{"compound": "rhombohedral Mg4TeS3", "space_group": "R3m", "method": "MPB, on r²SCAN+rVV10 with the gap of HSE06", "least pitch of two waveguides at 633 nm [nm]": 966}
{"compound": "In2TiO5", "space_group": "Pnma", "system": "gap: HSE06, wavelength: 633, height: 127", "method": "an index that was given by hand", "remark": "with an index that was given by hand", "least pitch of two waveguides at 633 nm [nm]": 894, "highest principal refractive index at 633 nm": 2.25}
{"compound": "scheelite-type barium tungstate", "space_group": "I4_1/a", "system": "gap: G0W0, wavelength: 633, height: 127", "method": "MPB, on r²SCAN with the gap of G0W0 from r²SCAN", "least pitch of two waveguides at 633 nm [nm]": 1493}
{"compound": "monoclinic indium tantalate", "method": "MPB, on r²SCAN with the gap of HSE06", "least pitch of two waveguides at 633 nm [nm]": 1014}
{"compound": "double perovskite calcium magnesium tungstate", "method": "MPB, on r²SCAN with the gap of HSE06", "least pitch of two waveguides at 633 nm [nm]": 1047}